crystal; space group; system; functional; remark; ΔEf [eV]
tetragonal AgPt6Hf; P4/mmm, tetragonal; neutral Pt vacancy (next to 4 Ag and 8 Pt), 32-atom host supercell, chemical potentials taken from the elemental phases; r2SCAN; -; 1.48
SnGe5Si2; Pm; neutral Si-on-Sn antisite, 32-atom cell, from the pure elements; vdW-DF3-opt2; doubtful: it includes the strain energy of another functional's geometry; -0.39
rhombohedral GeSi11; R3, rhombohedral; neutral Si on the Ge site, in the silicon-rich limit, using a cell of 48 atoms; PBEsol; -; 0.11
monoclinic Ni3Pd2Ru3Ge8; Pm, monoclinic; neutral Ru self-interstitial, 32-atom host supercell, chemical potentials taken from the elemental phases; HSE06; doubtful: it includes the strain energy of another functional's geometry; 2.50
tetragonal Mg4BaGeSi2; P4/mmm, tetragonal; neutral Mg on the Ge site, 32-atom host supercell, chemical potentials taken from the elemental phases; r2SCAN; -; 2.58
orthorhombic Pd5RuNb2; Pbam, orthorhombic; neutral interstitial O atom, 32-atom host supercell, chemical potentials taken from the elemental phases; r²SCAN+D3(BJ)-ATM; -; -0.83
Sr3Pd6Bi2Sb; P-3m1; neutral Sb-on-Bi antisite, 36-atom cell, from the pure elements; LDA; doubtful: it includes the strain energy of another functional's geometry; -0.22
monoclinic ordered Hg0.375Zn0.625S; Pm, monoclinic; neutral S vacancy (site 2 of 8), 32-atom host supercell, chemical potentials taken from the elemental phases; r²SCAN+D3(BJ); doubtful: it includes the strain energy of another functional's geometry; 1.48
tetragonal V2TaZrGe2; P4mm, tetragonal; neutral Zr self-interstitial, 24-atom host supercell, chemical potentials taken from the elemental phases; PET-OMAD-S (machine-learned potential); -; 7.37
rhombohedral ordered W0.5Mo0.5Se2; R3m, rhombohedral; neutral Se vacancy (site 1 of 4), 24-atom host supercell, chemical potentials taken from the elemental phases; rVV10; -; 2.90
Sb3Se2; R-3m; neutral Sb vacancy (3-fold site), 35-atom cell, Sb-rich; PET-OMat-S (machine-learned potential); doubtful: it includes the strain energy of another functional's geometry; 0.56
Mo2IrRh5; Amm2; neutral Mo-on-Rh antisite (site 2 of 3), 32-atom cell, from the pure elements; SOGGA; doubtful: it includes the strain energy of another functional's geometry; 0.11